| Formula | Symmetry | Case | Theory | Remark | Result | observed |
|---|---|---|---|---|---|---|
| Mg2TiGeO6 | No. 146 | under biaxial strain of -0.8% in the (0001) plane | GGA-PBE | - | reciprocal of the direction-averaged inverse hole effective mass 1.532 m_0; strain-induced change in total energy 1.827 meV per atom; avg. in-plane stress (+ = tension) -3.253 GPa | - |
| ZrMo3Fe3Ge6 | No. 35 | [010], [100] shear strain component = +1.2% | GGA-PBE | not the ground state | mean nearest-neighbour distance 2.606 Å; min. Ge–1NN distance 2.551 Å; longest Ge–neighbour distance in the first coordination sphere 2.892 Å | - |
| tin nitride (Sn3N4) | No. 159 | - | GGA-PBEsol | - | calculated band gap 0.3 eV | Sn3N4 (γ, spinel, Fd-3m): band gap = 1.55 eV |
| Nb4CP3 | No. 156 | - | PET-MAD-S 1.6 (machine-learned potential) | - | elastic tensor component C44 131.0 GPa; ν (Hill average) 0.289; longitudinal acoustic velocity (polycrystalline average) 6.878 km s⁻¹; transverse acoustic velocity vT in polycrystalline form 3.746 km s⁻¹; Debye characteristic temperature from elastic data 505.7 K | - |